DFT results

- amorphous SiO2 with 4.1 OH per nm², reaction O-H* + Hf(NEtMe)4 → O-Hf(NEtMe)3* + HNEtMe (Hf(NEtMe)4 = tetrakis(ethylmethylamido)hafnium) at a full inhibitor layer of bis(dimethylamino)dimethylsilane (bound by SiMe2(NMe2)2 + H* → SiC4H12N* + C2H7N; 2.1 per nm²), 1.45 nm² cell, gas at 10 Pa: transition-state theory on r2SCAN+rVV10 (remark: not checked against measurements; from a constrained structure, not a true saddle; one patch of a glass that a learned potential made; the slab has a lower form; with estimated vibrations) Arrhenius activation energy at 250 °C, relative to the adsorbed state 0.82 eV, base-10 logarithm of the Arrhenius A factor for reaction from the adsorbed precursor state in s⁻¹ at 250 °C 8.7, log10 of the rate constant from the adsorbed state in s⁻¹ at 250 °C 0.8, log kb (base 10, backward reaction, s⁻¹) at 250 °C 2.2, base-10 logarithm of the reactive sticking coefficient, 250 °C -13.1